{"formula": "GaSe", "sg": "P-6m2", "case": "Si substituting for Ga (site 2 of 2), under +1% of biaxial strain in the (0001) plane, 1 in 16", "xc": "PBE+D3(BJ)", "lattice constant a [Å]": 3.817, "lattice constant c [Å]": 15.69, "mean distance from the doped site to its 4 nearest neighbours [Å]": 2.401, "change in volume per atom [%]": -0.626}
{"formula": "Ti₂V₂CN", "sg": "C2/m", "case": "(100)-oriented surface, slab thickness = 10.2 Å", "xc": "PBEsol", "density of states within about 0.2 eV of the Fermi level [states/eV per atom]": 0.738, "spin polarisation near the Fermi level [%]": 5.98, "largest spin moment on one atom [μB]": 0.860}